Calculations on CaNiGe2 (Cmcm, orthorhombic) with r2SCAN yield a r2SCAN square-wire resistivity ρ (w = 8 nm, T = 300 K) of 28.0 micro-ohm cm. With Boltzmann equation in r²SCAN+rVV10, we obtain for WB2S4 (R3m, rhombohedral) (temperature: 300) an orientation-averaged phonon thermal conductivity at 300 K from r²SCAN Boltzmann transport calculations of 127.79 W/m-K, an average frequency-normalised phonon broadening at 300 K from r2SCAN including dispersion interactions of 0.2 % and an off-diagonal fraction κ_OD/κ_L at 300 K (BTE, r2SCAN) of 0.00 %. With r2SCAN, we obtain for Ti6Sn7O26 (P21, monoclinic) an enthalpy of formation of -2.52 eV atom⁻¹. With r2SCAN, we obtain for ZnCrO4 (Cmcm, orthorhombic) (temperature: 300) a lattice thermal conductivity along the most conductive direction at 300 K (BTE, r2SCAN) of 6.23 W/m-K, a directionally averaged lattice thermal conductivity κ_l at 300 K for a monoisotopic composition (Peierls–Boltzmann equation, r2SCAN) of 4.71 W/m-K, a four-phonon scattering fraction for heat-carrying modes at 300 K from the Boltzmann transport equation with r2SCAN of 7.9 %, a phonon mean free path at 50% cumulative lattice thermal conductivity at 300 K (BTE, r2SCAN) of 18.8 nm, a lattice thermal conductivity κ_a at 300 K from r2SCAN BTE calculations of 6.23 W/m-K and a κ_lat,b (300 K, BTE, r2SCAN) of 4.03 W/m-K.